DFT results

According to ωB97M-V//r²SCAN+rVV10, the reaction [C2H3O2]* + Zr(NMe2)4 → NMe2* + [C2H3O2]Zr(NMe2)3* (Zr(NMe2)4 = tetrakis(dimethylamido)zirconium) at a full inhibitor layer of acetic acid (bound by AcOH + OH* → C2H3O2* + H2O; 4.5 per nm²), less one molecule per cell, on hydroxylated monoclinic ZrO2(-111), with 4.5 bridging OH per nm² (1.33 nm² cell) (remark: not checked against measurements; in the adsorbed product the ligand only bridges to the surface) has a reaction energy to the adsorbed products, relative to the separated reactants of -0.93 eV. According to r²SCAN+rVV10, MeOH adsorbed on β-Si3N4(0001) with 6.0 F and 6.0 NH per nm² (coverage 0.67 per nm², intact) has a shortest O-H···F hydrogen bond length, from adsorbate H to acceptor F of 1.94 Å, a largest change in C-O bond length on adsorption of 0.007 Å, a largest change in O-H bond length on adsorption of 0.003 Å and a largest change in C-H bond length on adsorption of -0.002 Å. At the LAK on r²SCAN geometries level, an O atom (bonded to 2 In and 1 Ga; 3.08 Å from the defect) at interstitial H (charge -1; as H on metal; nearest metals Zn at 1.7 Å, Ga at 1.7 Å, Ga at 3.1 Å, In at 3.4 Å and In at 3.4 Å) in amorphous InGaZnO4 (remark: such values missed their lab check; a learned potential made the glass; usually not the lowest form at this charge; includes a lasting rearrangement of the glass) shows a ¹⁷O NMR quadrupolar coupling parameter C_Q of 5.46 MHz. According to r²SCAN+rVV10, a (001) slab in vacuum with 3 cation layers cleaved from bulk α-PbO2-type GeO2 (space group Pbcn) (indexing cell: 4.3 × 5.3 × 4.8 Å, adsorbates: none) (remark: the same calculation in HSE06 missed its lab check; it may have no barrier to the lower form; only metastable; the k-mesh can miss a band edge) has a bulk-referenced ionization potential (average of the two surfaces) of 7.93 eV. According to r²SCAN+rVV10, a C atom (bonded to H, 2 C and Mg; one of 6 alike) of intact adsorbed MgCp2 on HfO2 (amorphous, 6.7 surface OH per nm²) (surface coverage 0.84 nm⁻²) (remark: one small patch, and a learned potential made the glass; partly dissociated, with a bond stretched by over 18%) has a bond distance R(C–H) of 1.08 Å, a minimum bond distance r_min(C–C) of 1.41 Å, a maximum bond distance r_max(C–C) of 1.42 Å, a bond distance R(C–Mg) of 2.42 Å and a height relative to the topmost heavy atom of the surface before adsorption of 1.9 Å. According to r2SCAN, an O atom (bonded to 3 In and 1 Zn; 3.11 Å from the defect) at interstitial H (charge +1; as a hydroxyl; nearest metals Ga at 2.6 Å, In at 2.6 Å, Ga at 2.7 Å, In at 2.8 Å and In at 3.0 Å) in amorphous In-Ga-Zn oxide (In:Ga:Zn = 2:3:1) (remark: such values missed their lab check; a learned potential made the glass) has a ¹⁷O NMR quadrupolar coupling parameter C_Q of 3.60 MHz and an EFG asymmetry parameter η of 0.25. According to RPBE ΔSCF on r²SCAN+rVV10 geometries, a Zr atom (bonded to 3 N and 5 C) of intact adsorbed ZrCp(NMe2)3 on bare Ir(111) (coverage 0.98 per nm²) (remark: not checked against measurements; at best metastable, as a reacted form is lower; less sure for a transition metal in a compound) has a core-level Zr 3d5/2 binding-energy shift (relative to Zr bonded to 3 N and 5 C in gaseous ZrCp(NMe2)3, after adding the adsorbate-free surface's work function) of 0.61 eV. According to harmonic transition-state theory on rev-vdW-DF2, the reaction O2* → 2 O* on Si-terminated tetragonal MoSi2(112) precovered with 7.3 O per nm² (1.24 nm² cell) (remark: this method missed its lab check on clean surfaces' barriers; the surface itself rearranges; the layer rearranges into a lower form than its reference; an adsorbed state may be short-lived; it may split as it lands; the layer has a lower arrangement that the search missed; counts from the reactant's rearranged layer; the top may be too high, as its layer is in a higher form than the reactant's; may include a further rebuilding of the surface) has a log₁₀ of the forward rate constant k_f (s⁻¹) at 200 °C of 7.7, a log₁₀ of the forward rate constant k_f (s⁻¹) at 300 °C of 8.7 and a log₁₀ of the forward rate constant k_f (s⁻¹) at 400 °C of 9.4. At the r²SCAN+rVV10 level, non-polar orthorhombic (Pbcn) Hf0.5Zr0.5O2 (clamped to the polar phase's (001) plane at -3% biaxial strain, in its own lowest orientation, one quasi-random Hf16Zr16O64 cell) shows a volume per cation site of 36.05 Å3 and an in-plane film stress, averaged over the two in-plane directions (tensile > 0) of -6.4 GPa. According to r²SCAN on HSE06 geometries, the complex formed by the H interstitial and the H interstitial in sapphire (aluminum oxide) (charge -1, spin 1/2, about C1 symmetry, nucleus: O with 4 Al at 1.88 to 1.98 Å and 1 H at 2.01 Å, 2.01 Å from the atom with the most spin) (remark: this charge is never the stable one; in a test radical the isotropic part was over 25% off the all-electron value) has a ¹⁷O hyperfine coupling (A_xx + A_yy + A_zz)/3 of -43.3 MHz and an axial component of the ¹⁷O hyperfine tensor, (A∥ − A_iso)/2 of -10.3 MHz. At the r²SCAN on HSE06 geometries level, the complex formed by P substituting for Si and B substituting for Si in α-quartz silica (space group No. 154) (charge -1, spin 1/2, about C1 symmetry, nucleus: Si with 4 O at 1.60 to 1.63 Å, 3.13 Å from the atom with the most spin) (remark: this charge is never the stable one; the isotropic part lacks core polarization) shows a ²⁹Si isotropic hyperfine coupling constant of -11.5 MHz and a b(²⁹Si) (A∥ = a + 2b) of -2.19 MHz. According to scalar-relativistic r²SCAN, the isolated neutral N–Zn diatomic system (minimum-energy electronic state among those found) has a HOMO eigenvalue at an interatomic distance of 0.125 Å of -3.82 eV, a HOMO eigenvalue at an interatomic distance of 0.15 Å of -5.12 eV, a HOMO eigenvalue at an interatomic distance of 0.2 Å of -4.85 eV, a HOMO eigenvalue at an interatomic distance of 0.25 Å of -4.20 eV, a HOMO eigenvalue at an interatomic distance of 0.3 Å of -3.76 eV and a HOMO eigenvalue at an interatomic distance of 0.35 Å of -4.06 eV. At the rev-vdW-DF2 level, SeEt2 adsorbed on bare Cu(111) (coverage 1.14 per nm², intact) shows a shortest interfacial Se-Cu bond, adsorbate Se to substrate Cu of 2.48 Å. According to RPBE on rescaled r²SCAN geometries, (111) cleavage with Si replacing Rh atoms at the fracture plane in rhodium metal (space group No. 225) (silicon sheet concentration 4.0/nm², equivalent to 1 in every 4 primitive planar cells, neutral supercell, split at an interlayer distance of 2.19 Å) (remark: not checked against measurements) has a change in unrelaxed cleavage energy per Si atom with respect to the pristine crystal of -0.29 eV, a σ_max of the rigid traction–separation curve (estimated at the r²SCAN peak position) of 28.7 GPa and a relative change in peak traction compared with the pure crystal, estimated at the r2SCAN peak opening of -3.6 %. At the LDA level, Y-doped rutile TiO2 with 2 Y replacing Ti and 1 O vacancy per 8 formula units ((110) layer lattice-matched by strain to IrO2, lowest in energy of the arrangements tried, space group P1, parent rutile cell axes with a ≤ b, single domain under constant strain at 0 K) (remark: the same calculation in r2SCAN+rVV10 missed its lab check; the rutile cell is partly reconstructed; functionals disagree on how polar it is; for one orientation of the dopants; the cell is polar, so this may be a frozen ferroelectric's response; undoped rutile TiO2 comes out much too soft) shows a mean static dielectric constant ε_0 of 33.0, an out-of-plane static dielectric constant of 17.0, an ε_a(0) of 28.2, a static κ along the b axis of 32.1 and a static dielectric tensor component ε_cc of 38.5. According to r2SCAN, Cr substituting for Hf in HZO (space group No. 4) (atomically ordered alloy) has a nearest-neighbour Cr–O distance, charge state +2 of 1.64 Å, a Cr dopant offset from the lattice site at q = +2 of 0.25 Å, a nearest-neighbour Cr–O distance, charge state -1 of 1.96 Å, a Cr dopant offset from the lattice site at q = -1 of 0.29 Å, a nearest-neighbour Cr–O distance, charge state -2 of 2.02 Å and a Cr dopant offset from the lattice site at q = -2 of 0.21 Å. According to PBEsol on r²SCAN geometries, the recoil ejection of N from the surface of adsorbate-free TiN(100) (T = 0 K, cell area A = 0.71 nm², outward recoil ⊥ surface, outermost N bound to 5 substrate Ti atoms) (remark: not checked against measurements) has an unrelaxed binding energy of N (cost of removal as a neutral atom, all atoms fixed) of 8.94 eV. At the LAK on r²SCAN geometries level, the 8 Ga atoms in amorphous In-Ga-Zn-O (In:Ga:Zn = 5:1:3) (sample 2, generated by quenching, no defect introduced) (remark: such values missed their lab check; a learned potential made the glass) shows a mean absolute C_Q(⁷¹Ga) (all sites) of 14.6 MHz. At the HSE06 level, wurtzite Al0.67Sc0.33N with oxygen substituted on 6.25% of anion sites and a compensating cation-vacancy concentration of 2.08% of cation sites (relaxed lattice parameters and positions (zero stress), one Al31Sc16N45O3 SQS, no configurational averaging) shows a static dielectric tensor component ε_11 = ε_22 at constant strain (3 ∥ c) of 9.03 and a c-axis static dielectric constant, strain-clamped of 12.46. At the HSE06 (partly with r²SCAN force constants) + T-matrix and Boltzmann transport level, P on Ga's site in zinc-blende GaSb (space group F-43m) (neutral, 1e20 defects/cm³) (remark: the same calculation in r2SCAN missed its lab check; rough, as its electronic state depends on the k-points; the force constants are rough) shows an average phonon-defect relaxation rate 1/τ at 0.5 THz, mass mismatch only of 0.0050 ns⁻¹, an average phonon-defect relaxation rate 1/τ at 1 THz, mass mismatch only of 0.10 ns⁻¹, an average phonon-defect relaxation rate 1/τ at 1.5 THz, mass mismatch only of 1.3 ns⁻¹, an average phonon-defect relaxation rate 1/τ at 2 THz, mass mismatch only of 7.4 ns⁻¹ and an average phonon-defect relaxation rate 1/τ at 3 THz, mass mismatch only of 4.5 ns⁻¹. At the PBEsol level, the Σ83 (119)[1-10] symmetric tilt grain boundary in rock-salt ZrN (remark: not checked against measurements) shows an E_GB of 2.349 J/m2. According to optB88-vdW//rev-vdW-DF2, the reaction Al(dmap)I* → AlI* + dmap* on Al/Ni-terminated NiAl(110) (dmap: 1-dimethylamino-2-propoxide) (remark: this method puts whole depositions too far uphill) has a ΔE_rxn (species adsorbed separately) of 1.03 eV. At the ωB97M-V/SMD//B3LYP-D4 level, the wet-etch step in which aqueous HF2⁻ breaks the Ga-O bond of the Ga2O3 cluster model Ga(OH)2(H2O)-OGa(OH)2(H2O) (3 added explicit waters, c(etchant) = 1 mol/L, via initial addition of the new group to the metal) (remark: this method missed its lab check; rough, as its top isn't a saddle; the metal has fewer neighbors than in many solids, so may react far more easily than its film; the metal may hold too few waters; ωB97M-V's barriers on metals are below measured ones; forms with a further bridge, which can be much lower, were left out) shows a largest free energy barrier at 25 °C measured from the reactants or any preceding minimum of 21.5 kJ mol⁻¹ and a log₁₀(k_TST/s⁻¹) per bond (25 °C, [etchant] = 1 M) of 9.0. At the CCSD(T)//ωB97X-D3(BJ) level, the gas-phase dissociative ionization e⁻ + SiF3(OEt) → SiF2(OEt)⁺ + F + 2 e⁻ (remark: not checked against measurements) shows a thermochemical threshold at 0 K of 14.78 eV.